otherwise H-covered Si0.75Ge0.25(001)-2×1, reaction Ge2H6(g) → GeH3* + GeH3* (dissociative adsorption) at the two atoms of one dimer (bare Si and bare Si), 2.41 nm² cell by transition-state theory on rev-vdW-DF2//r2SCAN+rVV10 (remark: r2SCAN+rVV10 missed its lab check on barriers; a lower path may exist; a structure isn't fully relaxed; one random arrangement of the alloy) => log10 of the rate constant of crossing the barrier in s⁻¹ (from the adsorbed state, 800 °C) 9.6, log10 of the rate constant of crossing the barrier in s⁻¹ (from the adsorbed state, 1000 °C) 10.2
amorphous InGaZnO_x (In/Ga/Zn molar ratio 1/4/1), In atom (with a share of the trapped electrons; neighbours O at 2.03, 2.13 and 2.16 Å; nearest metal Ga at 2.59 Å; 4.21 Å from the defect) at interstitial H (charge -1; as a hydroxyl; nearest metals Ga at 2.5 Å, Zn at 2.5 Å, Ga at 2.5 Å, Ga at 2.5 Å and Ga at 2.7 Å) by r2SCAN meta-GGA (remark: such values missed their lab check, which had only other elements; a learned potential made the glass; metals trap two of the electrons, and in HSE06 such forms are almost never as stable as charge +1; includes a lasting rearrangement of the glass; the sign means little, as η is near 1) => quadrupole coupling C_Q of ¹¹⁵In 398 MHz, field-gradient asymmetry η 0.93
amorphous InGaZnO_x (In/Ga/Zn molar ratio 1/2/1), O atom (bonded to 1 In, 2 Ga and 1 Zn; 2.62 Å from the defect) at an O vacancy with two H 2.2 and 4.7 Å away (charge +2; as one H on metal and a hydroxyl; the missing O was bonded to 2 In, 1 Ga and 1 Zn; the metals nearest to the vacant site are Zn at 2.0 Å, Ga at 2.1 Å, In at 2.5 Å, In at 2.9 Å and Ga at 3.2 Å) by HSE06 on r2SCAN geometries (remark: such values missed their lab check; a learned potential made the glass) => quadrupole coupling C_Q of ¹⁷O 3.03 MHz
Cl-terminated Si(100)-(2×1) (one Cl per dimer atom), one impact of a neutral 25 eV Xe atom, θ = 0°, impact point 0.1 Å from the uppermost Si atom, impact parameter 0.75 Å to an Cl at +1.9 Å and 0.10 Å to an Si at 0 Å relative to the top, Ts = 0 K, depth positive below the highest host atom, negative above by r2SCAN molecular dynamics (remark: one trajectory, not a mean) => gain in potential energy (at 1.3 fs) -0.02 eV, gain in potential energy (at 11.6 fs) 0.04 eV, gain in potential energy (at 22.3 fs) 0.64 eV, gain in potential energy (at 33.4 fs) 3.56 eV, gain in potential energy (at 43.4 fs) 6.42 eV, gain in potential energy (at 46.2 fs) 6.26 eV